{"compound": "stack of α-In2Se3-type In2S3 (fourfold side up), α-In2Se3-type In2S3 (fourfold side down) and α-In2Se3-type In2S3 (fourfold side down) (bottom to top) in AcBbA BaAcB AbBcA stacking", "system": "sites lettered from the bottom, anions in capitals", "method": "rev-vdW-DF2", "remark": "not checked against measurements; rough, as the gap is nearly or fully closed", "spacing between the facing atomic planes of layers 1 and 2 (from the bottom) [Å]": 3.004, "spacing between the facing atomic planes of layers 2 and 3 (from the bottom) [Å]": 2.925}
{"compound": "Sc-doped wurtzite GaN with Sc on 33.3% of cation sites", "system": "stress-free, one quasi-random Ga32Sc16N48 cell, single domain", "method": "LDA", "remark": "not checked against measurements", "elastic constant C11 [GPa]": 289, "elastic constant C12 [GPa]": 148, "elastic constant C13 [GPa]": 130, "elastic constant C33 [GPa]": 232, "elastic constant C44 [GPa]": 76}
{"compound": "gas-phase dissociative electron attachment e⁻ + InMe2(OiPr) → InMe(OiPr) + CH3⁻", "method": "r2SCAN-D4//ωB97X-D3(BJ)", "remark": "not checked against measurements", "thermochemical threshold energy at 0 K [eV]": 2.45}
{"compound": "individual Ir atom on free-standing graphene with a pore-6 defect (six atoms of one ring removed), its 6 edge atoms each decorated with a single H", "method": "RPBE on r2SCAN+rVV10 geometries", "remark": "the same calculation in r2SCAN+rVV10 missed its lab check; a lower state that displaces an atom of the sheet isn't counted", "binding energy (at its deepest site, against the free atom, positive if bound) [eV]": 1.55, "energy relative to an adatom on the pristine sheet (at its deepest site) [eV]": -0.90}
{"compound": "rhodium", "space_group": "Fm-3m", "system": "As substituting for Rh at an intrinsic stacking fault (ISF) on (111)", "method": "r²SCAN", "remark": "this method missed its lab check", "change in the fault energy per 1% of sites (estimated for a dilute random solution) [mJ/m²]": -7.3}
{"compound": "V_O near the a-SiO2/a-InGaZnO4 interface, model 2", "system": "1.8 Å into the amorphous SiO2 from interface 1, total charge 0, reaction: Si-Si + HCl → Si-Cl + H-Si", "method": "r2SCAN + harmonic transition-state theory", "remark": "one path at one site in one model; may include a change elsewhere in the stack; only H's modes are counted, with one too many at the saddle; no tunnelling; not checked against measurements", "kinetic isotope effect on the forward rate, hydrogen over deuterium (at 125 °C)": 1.7, "kinetic isotope effect on the forward rate, hydrogen over deuterium (at 400 °C)": 1.3, "kinetic isotope effect on the reverse rate, hydrogen over deuterium (at 125 °C)": 2.3, "kinetic isotope effect on the reverse rate, hydrogen over deuterium (at 400 °C)": 1.5}
{"compound": "gas-phase electron-impact dissociative ionization SiH2(OSiH3) + e⁻ → H⁺ + SiH(OSiH3) + 2e⁻", "method": "ωB97M-V//ωB97X-D3(BJ)", "remark": "not checked against measurements", "thermochemical threshold energy at 0 K [eV]": 15.74}
{"compound": "alpha-quartz silica", "system": "B substituting for Si, net spin 2 μB at charge +1 and 1 μB at charge 0, in a metastable form at charge 0", "method": "r²SCAN", "remark": "the same atoms are lower as another defect; one charge would lose its carrier to a band; this method missed its lab check", "transition level above valence band (+1/0) [eV]": -0.12, "transition level below conduction band (+1/0) [eV]": 6.73}
{"compound": "amorphous InGaZnO4 with 6.9 OH/nm²", "system": "reaction O-H* + O-SiH2(NHtBu)* → (O)2SiH2* + tBuNH2 (later ligand exchange; following O-H* + SiH2(NHtBu)2 → O-SiH2(NHtBu)* + tBuNH2; the grafted Si is bonded to one O of the surface), 1.16 nm² cell", "method": "ωB97M-V//r2SCAN+rVV10", "remark": "not checked against measurements; may be largely strain; one patch of a glass that a learned potential made; other bonds change too", "reaction energy (to the separated products) [eV]": 1.30, "desorption energy of the gaseous product [eV]": 0.74}
{"compound": "the reaction Al(Me-amd)(CH3)2* → Al(CH3)2* + Me-amd* on Ru(0001)", "system": "Me-amd: N,N'-dimethylacetamidinate", "method": "harmonic transition-state theory on rev-vdW-DF2", "remark": "this method missed its lab check on barriers; a bond is so stretched that an adsorbate may be little more than its pieces", "log10 of the forward rate constant in s⁻¹ (200 °C)": 9.2, "log10 of the forward rate constant in s⁻¹ (300 °C)": 10.0, "log10 of the forward rate constant in s⁻¹ (400 °C)": 10.6}
{"compound": "5-layer stack of WSe2 in AbA BcB CbC BaB AbA stacking", "system": "sites lettered from the bottom, anions in capitals", "method": "r2SCAN+rVV10", "remark": "not checked against measurements", "mean electrostatic potential at layer 5's atoms minus layer 4's (from the bottom) [mV]": -7.9, "electron transfer upward from layer 4 to layer 5 [×10¹² cm⁻²]": 0.08}
{"compound": "a-InGaZnO (In:Ga:Zn = 4:2:3)", "system": "O atom (bonded to 2 In, 1 Ga and 1 Zn; 3.42 Å from the defect) at an O vacancy (charge 0; the missing O was bonded to 3 In; nearest metals In at 1.6 Å, In at 2.0 Å, In at 2.2 Å, Ga at 3.0 Å and Zn at 3.2 Å)", "method": "r²SCAN", "remark": "such values missed their lab check; a learned potential made the glass", "quadrupole coupling C_Q of ¹⁷O [MHz]": 2.47, "field-gradient asymmetry η": 0.84}
{"compound": "reaction MoCl4(g) + e⁻ → MoCl3⁺(g) + Cl⁻(g) + e⁻", "method": "r2SCAN-D4//ωB97X-D3(BJ)", "remark": "not checked against measurements", "thermochemical threshold energy at 0 K [eV]": 8.86}
{"compound": "near-interfacial nitrogen vacancy in the SiO2/GaN(1-100) system", "system": "0.6 Å into the GaN from interface 2, at a site bonded to 3 Ga + 1 Si", "method": "TASK", "remark": "one site in one model; the defect moves or rebonds away from this site; includes a wider rearrangement of the stack; not converged with the cell's size; the same calculation in HSE06 missed its lab check", "effective correlation energy U (charge +2) [eV]": -0.29, "effective correlation energy U (charge +1) [eV]": 1.56}
{"compound": "TiN", "space_group": "Fm-3m", "system": "in hydrostatic tension", "method": "r²SCAN", "remark": "run without spin, though a magnetic state lies lower at the highest stress; past the first instability in r2SCAN", "distance between the Ti-N neighbours that the load stretches most (at 6% mean linear strain) [Å]": 2.243, "distance between the Ti-N neighbours that the load stretches most (at 8% mean linear strain) [Å]": 2.285, "distance between the Ti-N neighbours that the load stretches most (at 10% mean linear strain) [Å]": 2.327, "distance between the Ti-N neighbours that the load stretches most (at 12% mean linear strain) [Å]": 2.370, "distance between the Ti-N neighbours that the load stretches most (at 14% mean linear strain) [Å]": 2.412, "distance between the Ti-N neighbours that the load stretches most (at 16% mean linear strain) [Å]": 2.454}
{"compound": "normal Hf-O bond near the interface of a-HfO2 on a-In2O3", "system": "2.0 Å into the amorphous HfO2 from interface 1, total charge 0, reaction: Hf-O + H2 → Hf-H + H-O", "method": "HSE06", "remark": "one path at one site in one model; an end point may not be fully relaxed; more than one step, with one saddle converged; not checked against measurements", "forward barrier [eV]": 1.15}
{"compound": "the gas-phase abstraction NbCl5 + H → NbCl4 + HCl", "method": "transition-state theory with Eckart tunneling on PW6B95-D3(BJ)//ωB97X-D3(BJ)", "remark": "not checked against measurements", "log10 of the rate constant in cm³ molecule⁻¹ s⁻¹ (100 °C, high-pressure limit)": -10.9, "log10 of the rate constant in cm³ molecule⁻¹ s⁻¹ (200 °C, high-pressure limit)": -10.7, "log10 of the rate constant in cm³ molecule⁻¹ s⁻¹ (300 °C, high-pressure limit)": -10.5, "log10 of the rate constant in cm³ molecule⁻¹ s⁻¹ (400 °C, high-pressure limit)": -10.4}
{"compound": "MoHfP", "space_group": "P-62m", "system": "r2SCAN structure", "method": "PBEsol + Boltzmann transport with a constant mean free path", "remark": "the same calculation in r2SCAN missed its lab check; the mean Hall coefficient's sign depends on the scattering that is assumed; so anisotropic that a polycrystal's value can lie far from the mean", "ordinary weak-field Hall coefficient at 295 K (negative if electron-like) (field along a) [×10⁻¹⁰ m³/C]": 6.77, "ordinary weak-field Hall coefficient at 295 K (negative if electron-like) (field along c) [×10⁻¹⁰ m³/C]": -1.29, "ordinary weak-field Hall coefficient at 295 K (negative if electron-like) (averaged over directions) [×10⁻¹⁰ m³/C]": 4.09}
{"compound": "tetragonal P42/nmc ZrO2 with Ge substituting 12.5% of the cations", "system": "stress-free, one quasi-random Zr28Ge4O64 cell", "method": "LDA", "remark": "not checked against measurements; the tetragonal cell is distorted, and is tetragonal only on average", "shortest edge of the pseudocubic cell [Å]": 4.992, "middle edge of the pseudocubic cell [Å]": 5.015, "longest edge of the pseudocubic cell [Å]": 5.155}
{"compound": "clean GaSb(110)", "system": "reaction Sn (adatom) + Ga (top layer) → Sn (top layer) + Ga (adatom) (an adatom's exchange into the top layer), 1.58 nm² cell", "method": "r2SCAN+rVV10", "remark": "not checked against measurements", "activation barrier [eV]": 1.05, "reverse barrier [eV]": 1.15}
{"compound": "clean W(110)", "system": "reaction [CH2O]* + Hf(NEtMe)4 → NEtMe* + [CH2O]Hf(NEtMe)3* (Hf(NEtMe)4 = tetrakis(ethylmethylamido)hafnium) at a full inhibitor layer of trimethoxy(propyl)silane (bound by Si(nPr)(OMe)3 → SiC5H13O2* + CH2O* + ½ H2; 2.0 per nm²), 1.48 nm² cell", "method": "r2SCAN+rVV10", "remark": "not checked against measurements; other bonds change too", "transition-state energy (relative to the separated reactants) [eV]": 1.26, "activation barrier (from the adsorbed state) [eV]": 2.26, "reaction energy (from the separated reactants to the adsorbed products) [eV]": 0.06}
{"compound": "the gas-phase dissociative electron attachment e⁻ + SnCl2Br2 → SnCl2Br⁻ + Br", "method": "ωB97M-V//ωB97X-D3(BJ)", "remark": "not checked against measurements", "thermochemical threshold energy at 0 K [eV]": -1.13}
{"compound": "clean Cu(111)", "system": "HfCl4 adsorbed on a full inhibitor layer of ethanol (bound by EtOH → C2H5O* + ½ H2; 4.7 per nm²), 1.48 nm² cell", "method": "optB88-vdW//r2SCAN+rVV10", "remark": "not checked against measurements", "molecular adsorption energy (negative if bound) [eV]": -0.48}
{"compound": "(0001) surface of β-Si3N4 covered with NH2 (6.0 nm⁻²) and NH (6.0 nm⁻²)", "system": "reaction N-SiH2Cl* + NH2 → N-SiHCl* + NH3 (hydrogen abstraction by a radical; following N-H* + SiH2Cl2 → N-SiH2Cl* + HCl; the grafted Si is bonded to one NH of the surface), 1.50 nm² cell", "method": "r2SCAN+rVV10", "remark": "no other adsorption site was searched", "zero-point correction to the adsorption energy before reaction [eV]": 0.05}
{"compound": "the reaction MoCp(CO)2(NO)* → MoCp(CO)(NO)* + CO* on Mo(321) precovered with 1.8 (Cp) per nm²", "system": "1.67 nm² cell", "method": "harmonic transition-state theory on r2SCAN+rVV10//rev-vdW-DF2", "remark": "the same calculation in rev-vdW-DF2 missed its lab check on clean surfaces' barriers; an adsorbed state may be short-lived; may be too fast, as any rise to the separated fragments isn't counted", "log10 of the forward rate constant in s⁻¹ (200 °C)": 8.0, "log10 of the forward rate constant in s⁻¹ (300 °C)": 8.9, "log10 of the forward rate constant in s⁻¹ (400 °C)": 9.5}
{"compound": "wurtzite aluminum nitride", "system": "N-on-Al antisite defect, charge -1, spin 1/2, about Cs symmetry, nucleus: N with 2 N at 1.45 Å, part of the defect and with the most spin", "method": "r2SCAN on HSE06 geometries", "remark": "in a test radical the isotropic part was over 25% off the all-electron value", "isotropic ¹⁴N hyperfine coupling a [MHz]": 74.0, "axial ¹⁴N hyperfine coupling b (A∥ = a + 2b) [MHz]": 37.5}
{"compound": "PdZrSi", "space_group": "Pnma", "system": "r2SCAN structure, axes b < a < c", "method": "LAK + Boltzmann transport with a constant mean free path", "remark": "the same calculation in r2SCAN missed its lab check; its Fermi surface is small, so slight doping could change this greatly", "ordinary weak-field Hall coefficient at 295 K (negative if electron-like) (field along a) [×10⁻¹⁰ m³/C]": -181, "ordinary weak-field Hall coefficient at 295 K (negative if electron-like) (field along b) [×10⁻¹⁰ m³/C]": 83.6, "ordinary weak-field Hall coefficient at 295 K (negative if electron-like) (field along c) [×10⁻¹⁰ m³/C]": 57.4, "ordinary weak-field Hall coefficient at 295 K (negative if electron-like) (averaged over directions) [×10⁻¹⁰ m³/C]": -13.4}
{"compound": "amorphous GeO2", "system": "reaction Ge-O + HF → Ge-F + H-O of one molecule with one Ge-O bond, at one 1.73 Å bond picked for a low transition state, with the attacked Ge bonded to 4 O, and the leaving O to 2 Ge at an angle of 130° to the bond", "method": "r2SCAN+rVV10", "remark": "this method missed its lab check on reaction energies; a learned potential made the glass; other bonds change too; the attacked bond doesn't fully break", "free energy of reaction (each gas at 1 bar, 25 °C) [eV]": 0.07, "free energy of reaction (each gas at 1 bar, 400 °C) [eV]": 0.66, "free energy of reaction (each gas at 1 bar, 900 °C) [eV]": 1.42}
{"compound": "iridium", "space_group": "Fm-3m", "system": "B interstitial at the 60° 1/2⟨110⟩ dislocation, Burgers vector 1/2⟨110⟩, line along ⟨110⟩, glide plane (111), one defect per 8.1 Å of line", "method": "GGA-PBEsol", "remark": "the same calculation in r2SCAN missed its lab check in other metals", "binding energy to the dislocation (positive if they attract) [eV]": 1.26}
{"compound": "gaseous InCl3(NH3)", "method": "PBE0-D3(BJ)", "In-Cl distance (centre to ligand) [Å]": 2.329, "In-N distance (centre to ligand) [Å]": 2.284, "intrinsic atomic orbital charge on the central In [e]": 0.98, "Bader charge on the central In [e]": 1.67}
{"compound": "amorphous Al2O3 with 7.2 OH per nm²", "system": "reaction [C8H17S]* + Mo(CO)6 → [C8H17S]Mo(CO)5* + CO at a full inhibitor layer of 1-octanethiol (bound by OctSH + OH* → C8H17S* + H2O; 4.5 per nm²), 1.11 nm² cell", "method": "rev-vdW-DF2//r2SCAN+rVV10", "remark": "not checked against measurements; one patch of a glass that a learned potential made; the separated products may be too high; the slab has a lower form", "reaction energy (from the separated reactants to the separated products) [eV]": 1.96}
{"compound": "the gas-phase dissociation Ir(MeCp)(C2H4)2⁺ → Ir(C2H4)2 + MeCp⁺", "method": "ωB97M-V//ωB97X-D3(BJ)", "remark": "not checked against measurements; a ground state's spin is unsure", "dissociation energy at 0 K [eV]": 4.88}